Computed values

BaSr2S3 (P-3m1, no. 164), electrons as charge carriers / r2SCAN with spin–orbit coupling / thermopower S with 1e+18 carriers/cm³ at 900 K -644 μV K⁻¹ / thermopower S with 1e+19 carriers/cm³ at 900 K -446 μV K⁻¹ / thermopower S with 1e+20 carriers/cm³ at 900 K -252 μV K⁻¹ / thermopower S with 1e+21 carriers/cm³ at 900 K -87 μV K⁻¹
PtS (platinum(II) sulfide) (P42/mmc, no. 131), electrons as charge carriers / r2SCAN with spin–orbit coupling (remark: The undoped crystal's own electrons and holes change the coefficient by 10 μV/K or more up to 10¹⁸ per cm³ at 600 K and up to 10¹⁹ at 900 K, and the second set's often at heavier doping and lower temperature too. Those values hang on the gap, and on giving electrons and holes the same relaxation time. r2SCAN usually makes a gap too narrow. HSE06 gives these bands a gap of 1.48 eV) / thermopower S with 1e+18 carriers/cm³ at 900 K -206 μV K⁻¹ / thermopower S with 1e+19 carriers/cm³ at 900 K -454 μV K⁻¹ / thermopower S with 1e+20 carriers/cm³ at 900 K -316 μV K⁻¹ / thermopower S with 1e+21 carriers/cm³ at 900 K -133 μV K⁻¹
cubic double perovskite barium bismuthate, electrons as charge carriers / HSE06 with spin–orbit coupling / thermopower S with 1e+18 carriers/cm³ at 900 K -55 μV K⁻¹ / thermopower S with 1e+19 carriers/cm³ at 900 K -83 μV K⁻¹ / thermopower S with 1e+20 carriers/cm³ at 900 K -150 μV K⁻¹
Cu2HfSe3 (C2/m), electrons / HSE06 with spin–orbit coupling / thermopower S with 1e+18 carriers/cm³ at 900 K -632 μV K⁻¹ / thermopower S with 1e+19 carriers/cm³ at 900 K -439 μV K⁻¹ / thermopower S with 1e+20 carriers/cm³ at 900 K -245 μV K⁻¹ / thermopower S with 1e+21 carriers/cm³ at 900 K -73 μV K⁻¹
LaYCu2O2Se2 (P4mm), holes / r2SCAN with spin–orbit coupling / thermopower S with 1e+18 carriers/cm³ at 900 K 721 μV K⁻¹ / thermopower S with 1e+19 carriers/cm³ at 900 K 523 μV K⁻¹ / thermopower S with 1e+20 carriers/cm³ at 900 K 328 μV K⁻¹ / thermopower S with 1e+21 carriers/cm³ at 900 K 150 μV K⁻¹
CaMg2CrN4 (Pmn21, no. 31), electrons as charge carriers / HSE06 with spin–orbit coupling / thermopower S with 1e+18 carriers/cm³ at 900 K -820 μV K⁻¹ / thermopower S with 1e+19 carriers/cm³ at 900 K -622 μV K⁻¹ / thermopower S with 1e+20 carriers/cm³ at 900 K -423 μV K⁻¹ / thermopower S with 1e+21 carriers/cm³ at 900 K -226 μV K⁻¹
Al2BiAs (I-42d, no. 122), holes / r2SCAN with spin–orbit coupling (remark: The undoped crystal's own electrons and holes change the coefficient by 10 μV/K or more up to 10¹⁸ per cm³ at 900 K, and the second set's often at heavier doping and lower temperature too. Those values hang on the gap, and on giving electrons and holes the same relaxation time. r2SCAN usually makes a gap too narrow. HSE06 gives these bands a gap of 1.08 eV) / thermopower S with 1e+18 carriers/cm³ at 900 K 556 μV K⁻¹ / thermopower S with 1e+19 carriers/cm³ at 900 K 419 μV K⁻¹ / thermopower S with 1e+20 carriers/cm³ at 900 K 234 μV K⁻¹ / thermopower S with 1e+21 carriers/cm³ at 900 K 93 μV K⁻¹
K2SO3 (potassium sulfite) (P-3m1, no. 164), holes / r2SCAN with spin–orbit coupling (remark: The holes are so heavy that they may hop rather than move in bands, which the calculation assumes) / thermopower S with 1e+18 carriers/cm³ at 900 K 850 μV K⁻¹ / thermopower S with 1e+19 carriers/cm³ at 900 K 652 μV K⁻¹ / thermopower S with 1e+20 carriers/cm³ at 900 K 453 μV K⁻¹ / thermopower S with 1e+21 carriers/cm³ at 900 K 255 μV K⁻¹